Computed values

Sc2Ni12As7 (P-6) | r2SCAN | heat of formation: -0.5 eV atom⁻¹
Fe2I8Tc (C2/m) | r2SCAN+U+rVV10 | heat of formation: -0.3 eV atom⁻¹
NaInSnSe4 (I-4) | r2SCAN+rVV10 | heat of formation: -0.7 eV atom⁻¹
Rb2ScNpTe4 (P2/m) | r2SCAN+rVV10 | heat of formation: -1.4 eV atom⁻¹
F8Pb2V (C2/m) | r2SCAN+U | heat of formation: -2.8 eV atom⁻¹
AlCu (P4/mmm) | r2SCAN | heat of formation: -0.2 eV atom⁻¹ [experiment: AlCu (C2/m): formation enthalpy -9.5 kcal/mol (298 K)]
Co9Ti4 (R-3m) | r2SCAN | heat of formation: -0.2 eV atom⁻¹
AuNb5Ta6 (Immm) | r2SCAN | heat of formation: 0.0 eV atom⁻¹
CuNi2Sr2 (R-3m) | r2SCAN+rVV10 | heat of formation: 0.0 eV atom⁻¹
C16H17N3O4 (P-1) | r2SCAN+rVV10 | heat of formation: -0.1 eV atom⁻¹
RbBe2(BO3)F2 (R-3c) | r2SCAN | heat of formation: -3.0 eV atom⁻¹
IrNiZn (I4mm) | r2SCAN | heat of formation: -0.1 eV atom⁻¹